Task: estimate the r2SCAN on HSE06 geometries result for a pair made of substitutional boron on the germanium site and an interstitial fluorine atom in zincblende SiGe (space group No. 216) (an ordered alloy, charge -1, spin 1/2, about Cs symmetry, nucleus: F with 1 Si at 1.65 Å, part of the defect, 2.24 Å from the atom with the most spin) (remark: this charge is never the stable one; probably depends on the cell's size; in a test radical the isotropic part was over 25% off the all-electron value).
Answer: isotropic ¹⁹F hyperfine coupling a 393 MHz and axial ¹⁹F hyperfine coupling b (A∥ = a + 2b) 20.3 MHz

Task: estimate the r2SCAN on HSE06 geometries result for Mn on Ga's site next to interstitial F in wurtzite GaN (space group P63mc) (charge +1, spin 1, about Cs symmetry, nucleus: F with 1 Mn at 1.85 Å and 2 Ga at 2.03 Å, part of the defect, 1.85 Å from the atom with the most spin) (remark: may be spin-contaminated; in a test radical the isotropic part was over 25% off the all-electron value).
Answer: isotropic ¹⁹F hyperfine coupling a 18.9 MHz and axial ¹⁹F hyperfine coupling b (A∥ = a + 2b) -5.07 MHz

Task: estimate the PBEsol on HSE06 geometries result for a pair made of substitutional fluorine on the carbon site and substitutional scandium on the silicon site in 4H-SiC (4H polytype, charge -1, spin 1/2, on the hexagonal site of Si and the quasi-cubic site of C, about Cs symmetry, nucleus: F with 1 Si at 1.61 Å and 1 Sc at 2.02 Å, part of the defect, 2.02 Å from the atom with the most spin) (remark: in a test radical the isotropic part was over 25% off the all-electron value).
Answer: isotropic ¹⁹F hyperfine coupling a 18.3 MHz and axial ¹⁹F hyperfine coupling b (A∥ = a + 2b) 50.3 MHz

Task: estimate the r2SCAN on HSE06 geometries result for a pair made of substitutional aluminum on the silicon site and substitutional fluorine on the oxygen site in sinoite (Si2N2O) (charge -1, spin 1/2, about C1 symmetry, nucleus: F with 1 Al at 1.84 Å and 1 Si at 1.93 Å, part of the defect, 1.93 Å from the atom with the most spin) (remark: this charge is never the stable one; in a test radical the isotropic part was over 25% off the all-electron value).
Answer: isotropic ¹⁹F hyperfine coupling a 959 MHz and axial ¹⁹F hyperfine coupling b (A∥ = a + 2b) 245 MHz

Q: What does DD-PBE0 on HSE06 geometries give for a pair made of substitutional fluorine on the oxygen site and substitutional zirconium on the yttrium site in cubic Y2O3 (space group No. 206) (charge +1, spin 1/2, on the Y site with 6 O at a mean 2.28 Å, about C1 symmetry, nucleus: F with 3 Y at 2.29 to 2.42 Å, part of the defect, 2.81 Å from the atom with the most spin)?
A: The isotropic ¹⁹F hyperfine coupling a is 140 MHz, the axial ¹⁹F hyperfine coupling b (A∥ = a + 2b) is 12.6 MHz and the net spin on the atom (in its Voronoi cell) is 0.021 electrons.

Q: What does r2SCAN on HSE06 geometries give for Ti on Zr's site next to interstitial F in monoclinic ZrO2 (space group P21/c) (charge -2, spin 1/2, about C1 symmetry, nucleus: F with 3 Zr at 2.21 to 2.38 Å and 5 O at 2.30 to 2.53 Å, part of the defect, 3.26 Å from the atom with the most spin) (remark: in a test radical the isotropic part was over 25% off the all-electron value)?
A: The isotropic ¹⁹F hyperfine coupling a is 2.42 MHz and the axial ¹⁹F hyperfine coupling b (A∥ = a + 2b) is 3.53 MHz.

Q: What does DD-PBE0 on HSE06 geometries give for a pair made of substitutional fluorine on the oxygen site and substitutional titanium on the hafnium site in ferroelectric orthorhombic HfO2 (charge 0, spin 1/2, on the O site with 3 Hf at a mean 2.10 Å, about C1 symmetry, nucleus: F with 1 Ti at 2.15 Å and 2 Hf at 2.26 to 2.27 Å, part of the defect, 2.15 Å from the atom with the most spin) (remark: the electron may be partly the host's own)?
A: The isotropic ¹⁹F hyperfine coupling a is -2.86 MHz, the axial ¹⁹F hyperfine coupling b (A∥ = a + 2b) is 10.9 MHz and the net spin on the atom (in its Voronoi cell) is 0.015 electrons.

Q: What does PBEsol on HSE06 geometries give for F on O's site next to Ti on Hf's site in HfSiO4 (space group I41/amd) (charge -1, spin 1, about Cs symmetry, nucleus: F with 1 Si at 1.65 Å and 1 Hf at 2.24 Å, part of the defect, 2.75 Å from the atom with the most spin) (remark: in a test radical the isotropic part was over 25% off the all-electron value)?
A: The isotropic ¹⁹F hyperfine coupling a is 235 MHz and the axial ¹⁹F hyperfine coupling b (A∥ = a + 2b) is 9.48 MHz.

Q: What does HSE06 hybrid DFT give for a pair made of substitutional fluorine on the oxygen site and a missing zirconium atom in tetragonal ZrSiO4 (space group No. 141) (charge 0, spin 1/2, about C1 symmetry, nucleus: F with 1 Si at 1.62 Å and 1 Zr at 2.48 Å, part of the defect, 3.17 Å from the atom with the most spin) (remark: this charge is never the stable one; in a test radical the isotropic part was over 25% off the all-electron value)?
A: The isotropic ¹⁹F hyperfine coupling a is -0.40 MHz and the axial ¹⁹F hyperfine coupling b (A∥ = a + 2b) is 2.77 MHz.

Task: estimate the HSE06 hybrid DFT result for a pair made of substitutional fluorine on the oxygen site and substitutional yttrium on the hafnium site in HfZrO4 (space group No. 7) (polar orthorhombic phase, Hf and Zr in alternate (001) planes, charge +1, spin 1/2, on the O site with 2 Hf and 1 Zr at a mean 2.11 Å, about C1 symmetry, nucleus: F with 1 Y at 2.20 Å, 1 Zr at 2.21 Å, 1 Hf at 2.23 Å and 1 O at 2.41 Å, part of the defect, 3.17 Å from the atom with the most spin) (remark: a lower, rearranged state exists; in a test radical the isotropic part was over 25% off the all-electron value).
Answer: isotropic ¹⁹F hyperfine coupling a -1.04 MHz and axial ¹⁹F hyperfine coupling b (A∥ = a + 2b) 1.40 MHz